First-principles data

| Crystal | Space group | Case | Theory | Remark | Result |
|---|---|---|---|---|---|
| C₇H₈O₂Te | No. 2 | pressure: 2 GPa | r2SCAN+D3(BJ) | doubtful: two programs disagree under rVV10 | hole mass (harmonic mean over directions) 1.589 m_e |
| C₄H₅N₃S | No. 2 | - | DFT-LDA | doubtful | hole mass (harmonic mean over directions) 4.348 m_e |
| Ag₂AlGaSe₄ | No. 82 | -1.6% (001) biaxial strain | r2SCAN meta-GGA | - | hole mass (harmonic mean over directions) 0.377 m_e; energy relative to the unstrained cell 2.227 meV/atom; mean in-plane stress, positive in tension -0.904 GPa |
| C10H24P2O4 | C2/m | at 2 GPa | rev-vdW-DF2 | doubtful | hole mass (harmonic mean over directions) 2.466 m_e |